Simulation summary

formula  system  theory  remark  result
dried a-SiO2 with strained, exposed Si sites and 1.4 free OH/nm²  reaction O-H* + Hf(MeCp)2Me(OMe) → O-Hf(MeCp)2Me* + MeOH (Hf(MeCp)2Me(OMe) = methoxo(methyl)bis(methylcyclopentadienyl)hafnium), supercell area of 1.45 nm²  rev-vdW-DF2//r2SCAN+rVV10  not checked against measurements; one patch of a glass that a learned potential made; the slab has a lower form  reaction energy between isolated reactants and isolated products -0.80 eV
Si(100)-(2×1), with one NH2 and one H on each dimer, and every NH2 on the same side of the row  reaction Ru(dmbd)(CO)3 → Ru(dmbd)(CO)2* + CO (Ru(dmbd)(CO)3 = tricarbonyl(2,3-dimethylbutadiene)ruthenium), 1.18 nm² cell  r2SCAN+rVV10  not checked against measurements  reaction energy from the separated reactants to the adsorbed products 0.58 eV; reaction energy between isolated reactants and isolated products 0.72 eV; desorption energy of the gaseous by-product 0.14 eV
wurtzite CoO(0001) with 5.7 bridging OH per nm² (a model of cobalt's native oxide)  reaction O-[C3H9Si]* + HfCl4 → O-HfCl3* + [C3H9Si]Cl at a full inhibitor layer of (dimethylamino)trimethylsilane (bound by SiMe3(NMe2) + H* → SiC3H9* + C2H7N; 2.8 per nm²), 1.40 nm² cell  optB88-vdW//r2SCAN+rVV10  not checked against measurements; other bonds change too; this method nearly closes the oxide's gap  reaction energy between isolated reactants and isolated products -1.29 eV
bare Ru(0001) slab  reaction Ru(tmm)(CO)3 → C7H5O3Ru* + H* (by C-H scission; Ru(tmm)(CO)3 = tricarbonyl(trimethylenemethane)ruthenium) at a full inhibitor layer of butyl(dimethylamino)dimethylsilane (bound by SiMe2(nBu)(NMe2) → SiC8H20N* + ½ H2; 1.9 per nm²), supercell area of 1.57 nm²  optB88-vdW//r2SCAN+rVV10  not checked against measurements; no path to this product was searched; the inhibitors move aside, over an unknown barrier  reaction energy from the separated reactants to the adsorbed products -2.80 eV
amorphous MoO3, OH coverage 4.1 nm⁻² (native MoOx model)  reaction [C2H5O]* + MoO2Cl2 → Cl* + [C2H5O]MoO2Cl at a full inhibitor layer of ethanol (bound by EtOH + OH* → C2H5O* + H2O; 3.4 per nm²), less one molecule per cell,, supercell area of 1.46 nm²  r2SCAN+rVV10  not checked against measurements; in the adsorbed product the ligand only bridges to the surface; one patch of a glass that a learned potential made  reaction energy from the separated reactants to the adsorbed products -0.81 eV
amorphous HfO2 with 6.7 OH per nm²  reaction Si2H6 → SiH3* + SiH3*, 1.19 nm² cell  ωB97M-V//r2SCAN+rVV10  not checked against measurements; one patch of a glass that a learned potential made; other bonds change too  reaction energy from the separated reactants to the adsorbed products -0.64 eV
bare W(110) slab  reaction C11H26NSi* + H2O → C11H27NOSi + H* at a full inhibitor layer of (dimethylamino)dimethyl(octyl)silane (bound by SiMe2(nOct)(NMe2) → SiC11H26N* + CH3*; 1.3 per nm²), supercell area of 1.48 nm²  rev-vdW-DF2//r2SCAN+rVV10  r2SCAN+rVV10 missed its lab check on layers' densities and losses; the reference surface relaxed to a lower form  reaction energy from the separated reactants to the adsorbed products -0.83 eV; reaction energy between isolated reactants and isolated products 0.98 eV; desorption energy of the gaseous by-product 1.81 eV
clean TiN(100) surface  reaction Mo(cht)(CO)3 → Mo(cht)(CO)2* + CO* (Mo(cht)(CO)3 = tricarbonyl(cycloheptatriene)molybdenum) at a full inhibitor layer of trimethoxy(propyl)silane (bound by Si(nPr)(OMe)3 → SiC5H13O2* + CH3O*; 1.7 per nm²), supercell area of 1.78 nm²  r2SCAN+rVV10  not checked against measurements  reaction energy from the separated reactants to the adsorbed products 0.03 eV
bare Cu(111)  reaction [C4H9S]* + Cu(hfac)2 → hfac* + [C4H9S]Cu(hfac)* (Cu(hfac)2 = bis(hexafluoroacetylacetonato)copper) at a full inhibitor layer of butanethiol (bound by BuSH → C4H9S* + ½ H2; 6.1 per nm²), 1.48 nm² cell  optB88-vdW//r2SCAN+rVV10  not checked against measurements; a product has no bond to the surface, and might desorb; a surface atom is drawn up, over an unknown barrier  reaction energy from the separated reactants to the adsorbed products -0.45 eV; reaction energy between isolated reactants and isolated products 2.69 eV
β-Si3N4(0001) functionalized with Si-H (6.0 nm⁻²) and NH (6.0 nm⁻²)  reaction N-H* + Ru(EtCp)2 → N-Ru(EtCp)* + EtCpH (Ru(EtCp)2 = bis(ethylcyclopentadienyl)ruthenium), supercell area of 1.50 nm²  optB88-vdW//r2SCAN+rVV10  not checked against measurements; other bonds change too  reaction energy between isolated reactants and isolated products 1.26 eV
amorphous Al2O3 surface bearing 7.2 OH groups per nm²  reaction [C2H3O2]* + MoO2(acac)2 → acac* + [C2H3O2]MoO2(acac)* (MoO2(acac)2 = bis(acetylacetonato)dioxomolybdenum) at a full inhibitor layer of acetic acid (bound by AcOH + OH* → C2H3O2* + H2O; 5.4 per nm²), less one molecule per cell,, supercell area of 1.11 nm²  optB88-vdW//r2SCAN+rVV10  not checked against measurements; one patch of a glass that a learned potential made; the reference layer relaxed to a lower form; the slab has a lower form  reaction energy from the separated reactants to the adsorbed products 0.22 eV